Computed values

trigonal Al2 As1 Ga1 P2 [P3m1], (11-20) face, 3.9 Å thick; HSE06@PBE; ionization energy: 6.25 eV
trigonal Mn1 Ni1 Te2 [P-3m1], (10-10) face, 10.5 Å thick; WC; net spin moment: 0.86 μB per atom